With RPBE//rev-vdW-DF2, we obtain for the reaction Hf(CH3)2Cp2* → Hf(cyclo[CCHCHCHCH])(CH3)2(Cp)* + H* on Hf/N-terminated HfN(100) (remark: an adsorbed state has a lower form, perhaps behind a barrier; the saddle has no imaginary mode on a rigid slab; the reactant is unbound in this method, so this means little) an E$_{TS}$ − E$_{IS}$, with the adsorbed reactant as initial state of 0.96 eV. With r²SCAN+rVV10//rev-vdW-DF2, we obtain for the reaction Si2Cl6* → 2 SiCl3* on Si-terminated CoSi2(111) precovered with 2.7 Me-amd per nm² (1.49 nm² cell, Me-amd: N,N'-dimethylacetamidinate) (remark: the same calculation in rev-vdW-DF2 missed its lab check on clean surfaces' barriers; the layer has a lower arrangement that the search missed; the barrier may be too low, as DFT didn't follow the whole path) an E$_{TS}$ − E$_{IS}$, with the adsorbed reactant as initial state of 1.24 eV and a transition-state energy relative to the gas-phase reactant of 0.61 eV. Calculations on the reaction Ni(CH2CHCH2)(Cp)* → Ni(CH2CHCH2)* + (Cp)* on Al/Ni-terminated NiAl(110) precovered with 5.3 CH3 per nm² (supercell area of 0.94 nm²) with RPBE//rev-vdW-DF2 (remark: the saddle has no imaginary mode on a rigid slab; a lower path may have been missed; DFT didn't follow the whole path; the reactant is unbound in this method, so this means little) yield an E$_{TS}$ − E$_{IS}$, with the adsorbed reactant as initial state of 2.05 eV. With rev-vdW-DF2, we obtain for the surface reaction SiH$_4$(ad) → SiH$_3$(ad) + H(ad) on the Si termination of tetragonal WSi$_2$(112) in the presence of preadsorbed Si (14.5 atoms per nm²) (supercell area of 1.24 nm²) (remark: this method missed its lab check on clean surfaces' barriers; the surface itself rearranges; the layer rearranges into a lower form than its reference; an adsorbed state may be short-lived; the search may have missed a lower arrangement of the layer) an E$_{TS}$ − E$_{IS}$, with the adsorbed reactant as initial state of 0.43 eV. With rev-vdW-DF2, we obtain for the H-abstraction step of adsorbed Mo((CH$_3$)$_3$CN)2(N(CH$_3$)$_2$)2 on Mo(321) at an B areal density of 16.2 nm⁻², yielding Mo(CH$_3$C(CH$_2$)(CH$_3$)N)((CH$_3$)$_3$CN)(N(CH$_3$)$_2$)2* and H* (supercell area of 1.67 nm²) (remark: this method missed its lab check on clean surfaces' barriers; an adsorbed state may be short-lived; the barrier may be far too high, as the path may not begin at the reactant's lowest pose) an E$_{TS}$ − E$_{IS}$, with the adsorbed reactant as initial state of 1.30 eV. Calculations on Mo(NH$_2$)(PF$_3$)* dissociation to Mo(PF$_3$)* + NH$_2$* on β-Mo$_2$N(001) (Mo/N termination) with RPBE//rev-vdW-DF2 (remark: only an estimate, as no saddle converged; the top lies below the separated reactants or products) yield an E$_{TS}$ − E$_{IS}$, with the adsorbed reactant as initial state of 0.39 eV. With optB88-vdW//rev-vdW-DF2, we obtain for the reaction MoO2Br2* → MoOBr2* + O* on Si-terminated Mo3Si(110) precovered with 17.7 Mo per nm² (1.35 nm² cell) (remark: the same calculation in rev-vdW-DF2 missed its lab check on clean surfaces' barriers; it may split as it lands; the barrier may be too high, as the path starts above the reactants' lowest state) an E$_{TS}$ − E$_{IS}$, with the adsorbed reactant as initial state of 0.46 eV. With optB88-vdW//rev-vdW-DF2, we obtain for the dissociation of adsorbed (CH₃)₂NNH₂ into adsorbed CH₃N(CH₂)NH₂ and H on Cl-precovered Ru(0001) (5.9 Cl atoms per nm²) (1.02 nm² surface supercell) (remark: the same calculation in rev-vdW-DF2 missed its lab check on clean surfaces' barriers) an E$_{TS}$ − E$_{IS}$, with the adsorbed reactant as initial state of 0.57 eV and a change in transition-state energy from the clean surface, with both energies relative to the gas of 0.16 eV. With r²SCAN+rVV10//rev-vdW-DF2, we obtain for the reaction Ti(N(CH3)2)3(Cp)* → Ti(N(CH3)2)2(Cp)* + N(CH3)2* on Si/Ti-terminated C54-TiSi2(131) (axes a < b < c) (remark: the same calculation in rev-vdW-DF2 missed its lab check; an adsorbate's ring lies on the surface, and has nearly left its metal) an E$_{TS}$ − E$_{IS}$, with the adsorbed reactant as initial state of 1.04 eV. Calculations on the reaction Rh(hfac)(CO)2* → Rh(CO)2* + hfac* on Rh(111) precovered with 2.5 CH3 per nm² (1.57 nm² cell, hfac: hexafluoroacetylacetonate) with optB88-vdW//rev-vdW-DF2 (remark: the same calculation in rev-vdW-DF2 missed its lab check on clean surfaces' barriers; the barrier may be too high, as the path starts above the reactants' lowest state; the search may have missed a lower arrangement of the layer) yield an E$_{TS}$ − E$_{IS}$, with the adsorbed reactant as initial state of 0.87 eV, a transition-state energy relative to the gas-phase reactant of -2.80 eV and a change in transition-state energy from the clean surface, with both energies relative to the gas of -0.28 eV. Calculations on the reaction Ni(EtCp)2* → Ni(cyclo[C(CHCH3)CHCHCHCH])(EtCp)* + H* on Ni/Si-terminated NiSi(111) precovered with 3.9 I per nm² (supercell area of 1.54 nm²) with rev-vdW-DF2 (remark: this method missed its lab check on clean surfaces' barriers; the layer rearranges into a higher form than its reference, and a lower one may exist) yield an E$_{TS}$ − E$_{IS}$, with the adsorbed reactant as initial state of 0.96 eV and a change in transition-state energy from the clean surface, with both energies relative to the gas of 0.38 eV. Calculations on the decomposition of adsorbed Ir(acac)(CO) to adsorbed Ir(CO) and adsorbed acetylacetonate on the (100) surface of iridium (acac: acetylacetonate) with optB88-vdW//rev-vdW-DF2 (remark: the same calculation in rev-vdW-DF2 missed its lab check; the saddle is mainly another motion than the bond's breaking) yield an E$_{TS}$ − E$_{IS}$, with the adsorbed reactant as initial state of 0.60 eV. Calculations on the splitting of surface-bound Si$_3$H$_8$ into adsorbed SiH$_3$SiHSiH$_3$ and one hydrogen adatom on the silicon-terminated (112) face of tetragonal MoSi$_2$ precovered with 6.5 bromine atoms per square nanometer (supercell area of 1.24 nm²) with rev-vdW-DF2 (remark: this method missed its lab check on clean surfaces' barriers; the surface itself rearranges; the layer has a lower arrangement that the search missed; the layer rearranges into a higher form than its reference, and a lower one may exist) yield an E$_{TS}$ − E$_{IS}$, with the adsorbed reactant as initial state of 1.26 eV. Calculations on the reaction Ta(N(CH3)2)5* → Ta(N(CH3)2)4* + N(CH3)2* on N-terminated ε-TaN(10-11) with r²SCAN+rVV10//rev-vdW-DF2 (remark: the same calculation in rev-vdW-DF2 missed its lab check) yield an E$_{TS}$ − E$_{IS}$, with the adsorbed reactant as initial state of 0.27 eV and a transition-state energy relative to the gas-phase reactant of -2.91 eV. With r²SCAN+rVV10//rev-vdW-DF2, we obtain for AlH$_2$(dmap)* → AlH$_2$* + dmap* over the Al-terminated Ni$_2$Al$_3$(10$\bar{1}$1) slab (dmap: 1-dimethylamino-2-propoxide) (remark: the same calculation in rev-vdW-DF2 missed its lab check; the surface itself rearranges; the barrier may be too low, as DFT didn't follow the whole path; DFT didn't follow the whole path) an E$_{TS}$ − E$_{IS}$, with the adsorbed reactant as initial state of 1.66 eV and a transition-state energy relative to the gas-phase reactant of -1.25 eV. Calculations on the SiCl$_2$SiCl$_3$–Cl bond-breaking step Si$_2$Cl$_6$* → SiCl$_2$SiCl$_3$* + Cl* on Si-terminated TaSi$_2$(10$\bar{1}$2) with 2.6 N(CH$_3$)$_2$ nm⁻² preadsorbed (supercell area of 1.53 nm²) with RPBE//rev-vdW-DF2 (remark: the reactant is unbound in this method, so this means little) yield an E$_{TS}$ − E$_{IS}$, with the adsorbed reactant as initial state of 1.34 eV. Calculations on the dissociation of adsorbed SiH$_3$CH$_3$ into adsorbed CH$_3$ and SiH$_3$ on Si-terminated NiSi$_2$(111) with 9.5 preadsorbed Cl atoms per nm² (supercell area of 1.15 nm²) with optB88-vdW//rev-vdW-DF2 (remark: the same calculation in rev-vdW-DF2 missed its lab check on clean surfaces' barriers; the surface itself rearranges; the barrier may be too high, as the path starts above the reactants' lowest state; the layer rearranges into a higher form than its reference, and a lower one may exist) yield an E$_{TS}$ − E$_{IS}$, with the adsorbed reactant as initial state of 3.06 eV. With r²SCAN+rVV10//rev-vdW-DF2, we obtain for CH$_2$CHCH$_2$* → CH$_2$CHCH* + H* on Al-precovered Al/Ir-terminated IrAl(110) (3.9 Al/nm²) (supercell area of 1.02 nm²) (remark: the same calculation in rev-vdW-DF2 missed its lab check on clean surfaces' barriers; the barrier may be too high, as the path starts above the reactants' lowest state) an E$_{TS}$ − E$_{IS}$, with the adsorbed reactant as initial state of 1.14 eV, an E$_a$,rev (from separately adsorbed products) of 1.42 eV and a change in transition-state energy from the clean surface, with both energies relative to the gas of -0.27 eV. With rev-vdW-DF2, we obtain for the reaction PtO(Cp)* → PtO* + (Cp)* on Pt(111) (remark: this method missed its lab check; an adsorbate's ring lies on the surface, and has nearly left its metal) an E$_{TS}$ − E$_{IS}$, with the adsorbed reactant as initial state of 0.68 eV. With rev-vdW-DF2, we obtain for AlH$_2$(acac)* → AlH(acac)* + H* over the Co(0001) slab (acac: acetylacetonate) (remark: this method missed its lab check) an E$_{TS}$ − E$_{IS}$, with the adsorbed reactant as initial state of 0.02 eV and a transition-state energy relative to the gas-phase reactant of -1.91 eV. Calculations on surface decomposition of SiCl$_3$I* to SiCl$_3$* + I* on the Si termination of Mo$_5$Si$_3$(110) with r²SCAN+rVV10//rev-vdW-DF2 (remark: the same calculation in rev-vdW-DF2 missed its lab check) yield an E$_{TS}$ − E$_{IS}$, with the adsorbed reactant as initial state of 0.34 eV and a transition-state energy relative to the gas-phase reactant of -0.31 eV. With optB88-vdW//rev-vdW-DF2, we obtain for Al(C$_2$H$_5$)$_3$Cl* → Al(C$_2$H$_5$)$_3$* + Cl* on Al/Cu-terminated η2-CuAl(001) (axes b < c < a) (remark: the same calculation in rev-vdW-DF2 missed its lab check; only an estimate, as no saddle converged) an E$_{TS}$ − E$_{IS}$, with the adsorbed reactant as initial state of 0.78 eV. Calculations on RuCl₄* → RuCl₃* + Cl* on the Al-terminated RuAl(100) surface with 2.8 CH₃CH(CH₂)CH₃/nm² preadsorbed (1.07 nm² surface supercell) with optB88-vdW//rev-vdW-DF2 (remark: the same calculation in rev-vdW-DF2 missed its lab check on clean surfaces' barriers; the layer rearranges into a higher form than its reference, and a lower one may exist) yield an E$_{TS}$ − E$_{IS}$, with the adsorbed reactant as initial state of 0.59 eV. Calculations on the cleavage of CH$_3$CH$_2$CH$_2$* into CH$_3$CH$_2$CH* and H* on the Al/Cu-terminated (101) surface of θ-phase CuAl$_2$ with optB88-vdW//rev-vdW-DF2 (remark: the same calculation in rev-vdW-DF2 missed its lab check) yield an E$_{TS}$ − E$_{IS}$, with the adsorbed reactant as initial state of 1.35 eV.